DFT results

LaYPd4Ga2 in P-6m2 | DFT (r2SCAN) | rigidity modulus: 34.0 GPa | modulus of elasticity: 91.8 GPa | lateral contraction ratio ν: 0.35 | theoretical density: 8.41 g/cm³ | incompressibility K: 101 GPa | universal elastic anisotropy index: 0.17
YAgAu2Ga2 in P-3m1 | DFT (r2SCAN) | rigidity modulus: 31.7 GPa | modulus of elasticity: 85.8 GPa | lateral contraction ratio ν: 0.35 | theoretical density: 10.6 g/cm³ | incompressibility K: 90.7 GPa | universal elastic anisotropy index: 0.88
Pd6AuSb in P4/mmm | DFT (r2SCAN) | rigidity modulus: 31.1 GPa | modulus of elasticity: 87.9 GPa | lateral contraction ratio ν: 0.41 | theoretical density: 12.5 g/cm³ | incompressibility K: 171 GPa | universal elastic anisotropy index: 4.8
ScTiN in Pnma | DFT (r2SCAN) | rigidity modulus: 47.5 GPa | modulus of elasticity: 127 GPa | lateral contraction ratio ν: 0.34 | theoretical density: 4.15 g/cm³ | incompressibility K: 128 GPa | universal elastic anisotropy index: 15
La9Al3O2 in P-3m1 | DFT (r2SCAN) | rigidity modulus: 30.8 GPa | modulus of elasticity: 76.6 GPa | lateral contraction ratio ν: 0.24 | theoretical density: 5.85 g/cm³ | incompressibility K: 49.6 GPa | universal elastic anisotropy index: 0.03
(H3O)2ZrF6 in C2/c | r2SCAN+rVV10 | rigidity modulus: 19.5 GPa | modulus of elasticity: 50.0 GPa | lateral contraction ratio ν: 0.28 | theoretical density: 2.99 g/cm³ | incompressibility K: 32.9 GPa | universal elastic anisotropy index: 2.8
CaCo2Ga5 in Immm | DFT (r2SCAN) | rigidity modulus: 38.2 GPa | modulus of elasticity: 99.0 GPa | lateral contraction ratio ν: 0.29 | theoretical density: 6.39 g/cm³ | incompressibility K: 79.0 GPa | universal elastic anisotropy index: 0.26
H2SO4 in C2/c | r2SCAN+rVV10 | rigidity modulus: 12.5 GPa | modulus of elasticity: 30.9 GPa | lateral contraction ratio ν: 0.23 | theoretical density: 2.24 g/cm³ | incompressibility K: 17.1 GPa | universal elastic anisotropy index: 2.6